## TaMnRhPt in Pmmm, spins up-up-down
rMS-RPBEl results
calculated band gap: 0.00 eV